| Formula | Symmetry | System | Theory | Result |
|---|---|---|---|---|
| C14 ZrAl2 | P63/mmc | - | r2SCAN | average energy of a set of vacancies 1.93 eV |
| FeSi (iron monosilicide) | Pm-3m | (110) face, NM calculation | r2SCAN | vacuum work function 4.97 eV |